Simulation summary

When Rh4SiSb3 (space group Pm) is calculated with r2SCAN meta-GGA, the nearest neighbours (Rh–Si) is 2.36 Å and the nearest neighbours (Rh–Sb) is 2.56 Å.
We ran r2SCAN meta-GGA on MgPd5Ag2 (space group I4/mmm, tetragonal) and found that its nearest neighbours (Mg–Pd) is 2.77 Å, its nearest neighbours (Pd–Pd) is 2.77 Å and its nearest neighbours (Ag–Ag) is 2.79 Å.
When Hf2NbRu5B2 (space group P4/mbm, tetragonal) is calculated with r2SCAN meta-GGA, the nearest neighbours (Ru–B) is 2.21 Å, the nearest neighbours (Nb–Ru) is 2.65 Å and the nearest neighbours (Hf–B) is 2.70 Å.
When Ti3Cu4Zn2 (space group Cccm) is calculated with r2SCAN meta-GGA, the nearest neighbours (Cu–Cu) is 2.45 Å, the nearest neighbours (Cu–Zn) is 2.45 Å and the nearest neighbours (Ti–Ti) is 2.54 Å.
We ran r2SCAN+U on BaGd2CrO5 (space group Immm, orthorhombic) and found that its nearest neighbours (Cr–O) is 1.92 Å, its nearest neighbours (Gd–O) is 2.31 Å and its nearest neighbours (Ba–O) is 2.92 Å.
We ran r2SCAN+rVV10 on Re3Te4Br (space group P-1, triclinic) and found that its nearest neighbours (Re–Br) is 2.55 Å, its nearest neighbours (Re–Re) is 2.64 Å and its nearest neighbours (Re–Te) is 2.69 Å.
When BaSrBiF2 (space group I4mm) is calculated with r2SCAN+rVV10, the nearest neighbours (Sr–F) is 2.47 Å, the nearest neighbours (Ba–F) is 2.62 Å and the nearest neighbours (Sr–Bi) is 3.64 Å.
When Rh6CuZn5 (space group Immm) is calculated with r2SCAN meta-GGA, the nearest neighbours (Rh–Cu) is 2.57 Å and the nearest neighbours (Rh–Zn) is 2.57 Å.
We ran r2SCAN meta-GGA on Y2Ni3CuAl4 (space group P-4m2, tetragonal) and found that its nearest neighbours (Ni–Al) is 2.35 Å, its nearest neighbours (Cu–Al) is 2.40 Å and its nearest neighbours (Y–Al) is 3.14 Å.
When CrNiB (space group C2/m) is calculated with r2SCAN meta-GGA, the nearest neighbours (B–B) is 1.77 Å, the nearest neighbours (Ni–B) is 2.00 Å and the nearest neighbours (Cr–B) is 2.23 Å.
When Mn3Fe9C4 (space group P1, triclinic) is calculated with r2SCAN meta-GGA, the nearest neighbours (Fe–C) is 1.98 Å and the nearest neighbours (Mn–C) is 2.03 Å.
When RbTcF8 (space group P4/nmm, tetragonal) is calculated with r2SCAN meta-GGA, the nearest neighbours (Tc–F) is 1.89 Å and the nearest neighbours (Rb–F) is 2.98 Å.
We ran r2SCAN+rVV10 on C19H15FeNO3 (space group P-1, triclinic) and found that its nearest neighbours (H–C) is 1.08 Å, its nearest neighbours (N–O) is 1.23 Å, its nearest neighbours (C–O) is 1.24 Å, its nearest neighbours (C–C) is 1.34 Å and its nearest neighbours (Fe–C) is 2.01 Å.
We ran r2SCAN meta-GGA on Co2NiPt (space group Pmma, orthorhombic) and found that its nearest neighbours (Co–Co) is 2.44 Å, its nearest neighbours (Co–Ni) is 2.54 Å and its nearest neighbours (Co–Pt) is 2.56 Å.
When NaLiTiS3 (space group P2_1/m, monoclinic) is calculated with r2SCAN meta-GGA, the nearest neighbours (Ti–S) is 2.24 Å, the nearest neighbours (Li–S) is 2.48 Å and the nearest neighbours (Na–S) is 2.75 Å.
We ran r2SCAN meta-GGA on NbNi5Pt6 (space group Cmmm, orthorhombic) and found that its nearest neighbours (Ni–Pt) is 2.60 Å and its nearest neighbours (Nb–Pt) is 2.67 Å.
We ran r2SCAN meta-GGA on Mn4GaC2As (space group P-6m2) and found that its nearest neighbours (Mn–C) is 1.96 Å, its nearest neighbours (Mn–As) is 2.49 Å and its nearest neighbours (Mn–Ga) is 2.68 Å.
When Y2Au4Ga3Ge (space group P-4m2) is calculated with r2SCAN meta-GGA, the nearest neighbours (Au–Ga) is 2.46 Å, the nearest neighbours (Au–Ge) is 2.62 Å and the nearest neighbours (Y–Ga) is 3.22 Å.
When MnN4H8Cl2 (space group C2/m) is calculated with r2SCAN+rVV10, the nearest neighbours (N–H) is 1.02 Å, the nearest neighbours (Mn–N) is 2.26 Å and the nearest neighbours (H–Cl) is 2.43 Å.
When Rb4HgF7 (space group C2/m, monoclinic) is calculated with r2SCAN meta-GGA, the nearest neighbours (Hg–F) is 2.07 Å and the nearest neighbours (Rb–F) is 2.70 Å.
We ran r2SCAN meta-GGA on ScHfPtZn (space group F-43m, cubic) and found that its nearest neighbours (Hf–Pt) is 2.86 Å, its nearest neighbours (Sc–Pt) is 2.86 Å and its nearest neighbours (Sc–Zn) is 2.86 Å.
When TaVCr4 (space group F-43m, cubic) is calculated with r2SCAN meta-GGA, the nearest neighbours (Cr–Cr) is 2.39 Å, the nearest neighbours (Ta–Cr) is 2.81 Å and the nearest neighbours (V–Cr) is 2.81 Å.
When SrZnF4 (space group P2_1/c, monoclinic) is calculated with r2SCAN meta-GGA, the nearest neighbours (Zn–F) is 1.98 Å and the nearest neighbours (Sr–F) is 2.42 Å.
We ran r2SCAN meta-GGA on Sr4Pt9Al13 (space group P-6m2, hexagonal) and found that its nearest neighbours (Pt–Al) is 2.49 Å and its nearest neighbours (Sr–Pt) is 3.22 Å.